Computed values

DFT (r2SCAN) predicts that SiO$_{0.49}$N glass (remark: a learned potential made the glass) has a static dielectric constant of 6.97.
r²SCAN with HSE06's shift predicts that HfO$_{1.11}$N$_{0.6}$ glass (remark: a learned potential made the glass) has a computed Tauc band gap of 3.57 eV and an optical constant n at 633 nm of 2.374.
DFT (r2SCAN) gives Al$_2$O$_3$–BaO–SiO$_2$–B$_2$O$_3$ glass (20.7 mol% Al$_2$O$_3$, 33.3 mol% BaO, 33.3 mol% SiO$_2$, 12.7 mol% B$_2$O$_3$) (remark: a learned potential made the glass) a static dielectric constant of 7.87.
r²SCAN+rVV10 predicts that Ge$_{33}$Te$_{47}$Se$_{20}$ glass (at.%) (remark: a learned potential made the glass) has a gravimetric density of 5.047 g/cm3, a Young's modulus of elasticity of 20.2 GPa, an average coordination number of 2.68, an average bond length of 2.577 angstrom and an E$_{form}$ of -0.0206 eV atom⁻¹.
r²SCAN+rVV10 predicts that Si$_{79}$C$_{16}$O$_5$ glass (at.%, ρ = 2.169 g/cm³) (remark: a learned potential made the glass) has a Young's modulus of elasticity of 106 GPa, an average bond length of 2.207 angstrom, an E$_{form}$ of 0.124 eV atom⁻¹ and a pressure of -4.6 GPa.
r²SCAN with HSE06's shift predicts that SiO$_2$–Ta$_2$O$_5$ glass (66.7 mol% SiO$_2$, 33.3 mol% Ta$_2$O$_5$) (remark: a learned potential made the glass) has a computed Tauc band gap of 5.07 eV and an optical constant n at 633 nm of 1.780.
DFT (r2SCAN) predicts that HfO$_2$–BaO–Al$_2$O$_3$ glass (56.5 mol% HfO$_2$, 34.8 mol% BaO, 8.7 mol% Al$_2$O$_3$) (remark: a learned potential made the glass) has a static dielectric constant of 13.9.
r²SCAN+rVV10 predicts that amorphous Al75B25 oxynitride with 39% N (remark: a learned potential made the glass) has a gravimetric density of 2.821 g/cm3, a Young's modulus of elasticity of 155 GPa, a cation coordination number (mean) of 3.93, an average bond length of 1.762 angstrom and an E$_{form}$ of -2.27 eV atom⁻¹.